1. Ba1 O24 Sr7 Tc4 Ti4 (P4/mmm, tetragonal): r2SCAN meta-GGA net moment 0.00 μB/atom
2. C1 Mn1 Nb3 Zn2 (Fd-3m, cubic): DFT (PBEsol) net moment 0.31 μB/atom
3. O3 Sc1 Y1 (Ibca, orthorhombic): r2SCAN meta-GGA net moment 0.00 μB/atom
4. MgFeAg2 (P4/nmm): r2SCAN meta-GGA (remark: the magnetic order is undecided) net moment 0.71 μB/atom
5. Au2 O5 Pb1 (Imma, orthorhombic): r2SCAN+rVV10 net moment 0.00 μB/atom
6. Be3 Mn1 (P-4m2, tetragonal): r2SCAN meta-GGA net moment 0.00 μB/atom
7. Mg6As (Cmcm): r2SCAN meta-GGA net moment 0.00 μB/atom
8. Ga2Mo4O9 (P-3c1): r2SCAN+U net moment 0.00 μB/atom
9. Be1 Mg1 O3 Zn1 (P61, hexagonal): r2SCAN meta-GGA net moment 0.00 μB/atom
10. Cr1 Pt8 W3 (Fmmm, orthorhombic): r2SCAN meta-GGA net moment 0.00 μB/atom
11. Bi2 Hf1 O6 Pd1 (P1, triclinic): r2SCAN+rVV10 net moment 0.00 μB/atom
12. Ge3 S5 (R-3m, rhombohedral): r2SCAN+rVV10 net moment 0.00 μB/atom